HSE06 + SOC gives electron carriers in Sb₂TeSe₂ (space group R-3m, no. 166) a peak thermoelectric power factor per relaxation time at 300 K of 20 ×10¹⁰ W/(m K² s), a peak thermoelectric power factor per relaxation time at 600 K of 46 ×10¹⁰ W/(m K² s) and a peak thermoelectric power factor per relaxation time at 900 K of 75 ×10¹⁰ W/(m K² s).

HSE gives hole carriers in InDy₃C (space group Pm-3m, no. 221) a S (600 K, doping 1e+18 cm⁻³) of -27 μV K⁻¹, a S (600 K, doping 1e+19 cm⁻³) of -24 μV K⁻¹, a S (600 K, doping 1e+20 cm⁻³) of 3 μV K⁻¹ and a S (600 K, doping 1e+21 cm⁻³) of 84 μV K⁻¹.

r2SCAN and r2SCAN+rVV10 gives GaPSe3S (space group P1) (remark: signs depend on the cell's orientation) an electro-optic tensor element r52 of -5.35 pm/V, an electro-optic tensor element r41 of -5.13 pm/V, an electro-optic tensor element r63 of -4.40 pm/V, an electro-optic tensor element r51 of 2.59 pm/V, an electro-optic tensor element r13 of 2.26 pm/V and an electro-optic tensor element r23 of -2.07 pm/V.

r2SCAN+U gives Co₃Ni₂O₈ (space group P-1, no. 2) an averaged Ni self-IFC of 247 N/m, an averaged Co self-IFC of 509 N/m and an averaged O self-IFC of 262 N/m.

r²SCAN gives AlTi₂C (space group R3m, no. 160) a temperature coefficient of resistivity at 300 K of 0.44 % per K, an electrical resistivity at 77 K of 0.90 μΩ cm, a resistivity of a 8 nm nanowire along the most favorable of the three axes at 300 K of 20 μΩ cm, a current-weighted electron mean free path at 300 K of 14 nm, a Drude relaxation time at 300 K of 27 fs and a κ_e (Wiedemann–Franz, 300 K) of 52 W m-1 K-1.

r²SCAN predicts that TiZr₂Pb₃O₉ (space group Cm, no. 8) (remark: signs depend on the cell's orientation) has an electronic contribution to the electro-optic coefficient r53 of 0.90 pm/V, an electronic contribution to the electro-optic coefficient r11 of 0.99 pm/V, an electronic contribution to the electro-optic coefficient r33 of -0.25 pm/V, an electronic contribution to the electro-optic coefficient r23 of -0.32 pm/V, an electronic contribution to the electro-optic coefficient r42 of -0.32 pm/V and an electronic contribution to the electro-optic coefficient r31 of 0.84 pm/V.

r²SCAN gives the Mn 2p core level of FeMnGe (space group P-3m1, no. 164) (reference: ferromagnetic MnP, in space group 62) a core-level binding energy referenced to the Fermi level of 638.73 eV, a XPS binding energy shift of 0.03 eV, an initial-state component of the XPS chemical shift of -0.22 eV and a screening contribution to the core-level shift of 0.25 eV.

r²SCAN gives Ca₂BN₂Cl (space group Pnma, no. 62) (calculated at 300 K) a lattice thermal conductivity κ_L of an individual 100 nm crystallite along the a axis of 2.3 W m-1 K-1, a phonon thermal conductivity in the b direction inside one 100 nm grain of 4.9 W m-1 K-1 and an intragranular κ_lat along the c axis (grain size 100 nm) of 2.2 W m-1 K-1.